* HfO2 in Pca21, No. 29, complex formed by a Si-for-Hf substitution and a N-for-O substitution, charge 0, spin 1/2, on the O site with 3 Hf at a mean 2.10 Å, about C1 symmetry, nucleus: O with 4 Hf at 2.11 to 2.27 Å, 2.88 Å from the atom with the most spin: HSE06 (remark: this charge is never the stable one; the electron may be partly the host's own) ¹⁷O Fermi contact term -6.55 MHz, ¹⁷O dipolar hyperfine coupling T (A∥ = a_iso + 2T) -2.91 MHz, ¹⁷O CQ -1.56 MHz, EFG asymmetry parameter η 0.37, N↑ − N↓ in the atom's Voronoi cell 0.017 electrons, s-orbital spin population in the atom's PAW sphere 0.001 electrons
* hydroxylated (101) face of α-cristobalite SiO2 with 4.9 OH nm⁻² present as single silanols, band of the Si-O stretch of OH bonded to Si (mixed with the motion of the slab's own bonds; the higher in wavenumber of 2 such; 2 modes per cell) at the reacting site after the step O-HfCl3* + H2O → O-HfCl2(OH)* + HCl (earlier: HfCl4 binds at O-H and loses Cl as HCl), 1.6 nm² cell: r2SCAN+rVV10 (remark: such values missed their lab check in r2SCAN+rVV10; the product may have lower forms) intensity-weighted mean harmonic frequency 991 cm⁻¹, ω_harm (D in place of H) 959 cm⁻¹